fluorite-type strontium chloride (Fm-3m, cubic) (under uniaxial strain of -2.4% in the [110] direction) was studied in rev-vdW-DF2 (remark: without LO-TO splitting), where its highest phonon wavenumber at q = 0 (without LO–TO splitting) equals 189 cm^-1.
Y₃Ag₄InTe₈ (C2/m, monoclinic) was studied in DFT (PBEsol) (remark: without LO-TO splitting), where its highest phonon wavenumber at q = 0 (without LO–TO splitting) equals 224 cm^-1.
phosphonium bromide (PH₄Br) (P4/nmm, tetragonal) (under +4.5% shear between [100] and [001]) was studied in HSE06+D3 (remark: without LO-TO splitting), where its highest phonon wavenumber at q = 0 (without LO–TO splitting) equals 2506 cm^-1.
Within PET-MAD-S 1.6+D3(BJ) (machine-learned potential), CdI2-type hafnium diselenide (under uniaxial strain of -0.8% in the [1-100] direction) (remark: without LO-TO splitting) is found to have a highest phonon wavenumber at q = 0 (without LO–TO splitting) of 232 cm^-1.
Within DFT-LDA, Pb2CdSe3 (P-3m1) (remark: without LO-TO splitting) is found to have a highest phonon wavenumber at q = 0 (without LO–TO splitting) of 157 cm^-1.
Within DFT (PBEsol), TaWGe₂ (Pm, monoclinic) (remark: without LO-TO splitting) is found to have a highest phonon wavenumber at q = 0 (without LO–TO splitting) of 269 cm^-1.
MgZn₃S₂Se₂ (P3m1, trigonal) was studied in PET-OMAD-S (machine-learned potential) (remark: without LO-TO splitting), where its highest phonon wavenumber at q = 0 (without LO–TO splitting) equals 350 cm^-1.
Within DFT (PBEsol), BaCuSi₂P₃ (P2₁/m, monoclinic) (remark: without LO-TO splitting) is found to have a highest phonon wavenumber at q = 0 (without LO–TO splitting) of 511 cm^-1.
MgPbSe₂ (P-3m1, trigonal) was studied in DFT (r2SCAN) (remark: without LO-TO splitting), where its highest phonon wavenumber at q = 0 (without LO–TO splitting) equals 247 cm^-1.
rock-salt hafnium monocarbide (+2% (111) biaxial strain) was studied in PET-OMAD-S (machine-learned potential) (remark: without LO-TO splitting), where its highest phonon wavenumber at q = 0 (without LO–TO splitting) equals 382 cm^-1.
MgAl₂GeN₄ (I-42m, tetragonal) was studied in SevenNet-0 (machine-learned potential) (remark: without LO-TO splitting), where its highest phonon wavenumber at q = 0 (without LO–TO splitting) equals 698 cm^-1.
Within hybrid DFT (HSE06), RhPtAl₂ (Cmmm, orthorhombic) (remark: without LO-TO splitting) is found to have a highest phonon wavenumber at q = 0 (without LO–TO splitting) of 342 cm^-1.
Tl₃InP₂Sb₂ (C2, monoclinic) was studied in DFT (PBEsol) (remark: without LO-TO splitting), where its highest phonon wavenumber at q = 0 (without LO–TO splitting) equals 296 cm^-1.
Co₄Rh (I4/m, tetragonal) (+2% (001) biaxial strain) was studied in DFT (PBEsol) (remark: without LO-TO splitting), where its highest phonon wavenumber at q = 0 (without LO–TO splitting) equals 238 cm^-1.
Within optB88-vdW, CaInGeH (P3m1, trigonal) (remark: without LO-TO splitting) is found to have a highest phonon wavenumber at q = 0 (without LO–TO splitting) of 1107 cm^-1.
InGaB₂N₄ (Amm2, orthorhombic) was studied in DFT (PBEsol) (remark: without LO-TO splitting), where its highest phonon wavenumber at q = 0 (without LO–TO splitting) equals 928 cm^-1.
AgAlS2 (P3m1) (+1% biaxial strain in the (10-10) plane, other dimensions held) was studied in PET-OMAD-S (machine-learned potential) (remark: without LO-TO splitting), where its highest phonon wavenumber at q = 0 (without LO–TO splitting) equals 433 cm^-1.
Within r2SCAN+D4, cubic perovskite rubidium magnesium chloride (+0.5% (110) biaxial strain) (remark: without LO-TO splitting) is found to have a highest phonon wavenumber at q = 0 (without LO–TO splitting) of 275 cm^-1.
Within DFT (r2SCAN), iron(II) pyrophosphate (Fe₂P₂O₇) (C2/m, monoclinic) (remark: doubtful: the run may have ended in a false, metastable or unconverged electronic or spin state; without LO-TO splitting) is found to have a highest phonon wavenumber at q = 0 (without LO–TO splitting) of 1154 cm^-1.
Within DFT-LDA, TiPdPb (F-43m) (remark: without LO-TO splitting) is found to have a highest phonon wavenumber at q = 0 (without LO–TO splitting) of 211 cm^-1.
Within SevenNet-0 (machine-learned potential), TiNbAl6 (P4/mmm) (remark: without LO-TO splitting) is found to have a highest phonon wavenumber at q = 0 (without LO–TO splitting) of 332 cm^-1.
MgTl₂Te₄ (R-3m, rhombohedral) was studied in DFT-LDA (remark: without LO-TO splitting), where its highest phonon wavenumber at q = 0 (without LO–TO splitting) equals 233 cm^-1.
Within hybrid DFT (HSE06), CdAlPSe (R3m, rhombohedral) (lattice fixed to that of ZnAlPSe) (remark: without LO-TO splitting) is found to have a highest phonon wavenumber at q = 0 (without LO–TO splitting) of 468 cm^-1.
Within DFT (PBEsol), BaMgS₂O₈ (P-3m1, trigonal) (remark: without LO-TO splitting) is found to have a highest phonon wavenumber at q = 0 (without LO–TO splitting) of 1150 cm^-1.
Within hybrid DFT (HSE06), Fe₂PtPd (P4/mmm, tetragonal) (+2.4% (001) biaxial strain) (remark: without LO-TO splitting) is found to have a highest phonon wavenumber at q = 0 (without LO–TO splitting) of 226 cm^-1.
Cd₅S₂Se₂Te (R3m, rhombohedral) was studied in PET-OMat-S+D3(BJ) (machine-learned potential) (remark: without LO-TO splitting), where its highest phonon wavenumber at q = 0 (without LO–TO splitting) equals 281 cm^-1.
SrNiCuZn (R3m, rhombohedral) was studied in DFT (PBEsol) (remark: without LO-TO splitting), where its highest phonon wavenumber at q = 0 (without LO–TO splitting) equals 248 cm^-1.
Heusler NbCo2Al (Fm-3m) (+1.6% biaxial strain in the (001) plane, other dimensions held) was studied in DFT (PBEsol) (remark: without LO-TO splitting), where its highest phonon wavenumber at q = 0 (without LO–TO splitting) equals 313 cm^-1.
Ti2Si2TeSe (P4mm) was studied in DFT (PBEsol) (remark: without LO-TO splitting), where its highest phonon wavenumber at q = 0 (without LO–TO splitting) equals 380 cm^-1.
AlB2-type TiB2 (P6/mmm) (-1.2% biaxial strain in the (10-10) plane) was studied in hybrid DFT (HSE06) (remark: without LO-TO splitting), where its highest phonon wavenumber at q = 0 (without LO–TO splitting) equals 951 cm^-1.
Within DFT (r2SCAN), NaHg₂GaS₄ (I-42m, tetragonal) (lattice fixed to that of AgHg₂GaS₄) (remark: without LO-TO splitting) is found to have a highest phonon wavenumber at q = 0 (without LO–TO splitting) of 353 cm^-1.
Cs3RbCu2P2 (Pm) was studied in PET-MAD-S 1.6 (machine-learned potential) (remark: without LO-TO splitting), where its highest phonon wavenumber at q = 0 (without LO–TO splitting) equals 389 cm^-1.